compound, space group, system, functional, remark, result
MnW2B2, "P4/mbm, #127", "neutral O in an interstitial position, 30-atom simulation cell", HSEsol, not the ground state, N(E) within ~0.4 eV of EF 0.272 states/eV per atom; spin polarisation in the vicinity of the Fermi level 13.47 %; net spin magnetic moment per cell 17.46 μ_B
Mo3TiS2Se6, "P3m1, #156", -, optB88-vdW, -, N(E) within ~0.4 eV of EF 0.162 states/eV per atom
Pd8Mn, "I4/mmm, #139", "neutral missing Pd atom (next to 2 Mn and 10 Pd), 27-atom simulation cell", r2SCAN meta-GGA, -, N(E) within ~0.4 eV of EF 1.026 states/eV per atom; spin polarisation in the vicinity of the Fermi level -0.61 %; net spin magnetic moment per cell 17.76 μ_B; maximum site-projected spin moment 4.145 μ_B
Ni2Ge, "P6_3/mmc, #194", "Pb at the Ge position, 1/12 substitution", vdW-DF2, -, N(E) within ~0.4 eV of EF 0.566 states/eV per atom
Sc6FeTe2, P-62m, -, GGA-PBEsol, -, N(E) within ~0.4 eV of EF 1.025 states/eV per atom
VNb2O6, "P4_2/mnm, #136", "neutral missing O atom (site 2 of 2), 36-atom simulation cell", HSE06 hybrid DFT, not the ground state, N(E) within ~0.4 eV of EF 0.068 states/eV per atom; spin polarisation in the vicinity of the Fermi level 51.96 %; net spin magnetic moment per cell 8 μ_B; maximum site-projected spin moment 2.062 μ_B
Mg2Y3Sc, P4/mmm, "neutral Y vacancy (next to 8 Mg and 6 Y), 54-atom cell", WC, -, N(E) within ~0.4 eV of EF 1.385 states/eV per atom
ordered W0.25Mo0.75Ru3, "P-6m2, #187", -, r2SCAN-L, -, N(E) within ~0.4 eV of EF 1.020 states/eV per atom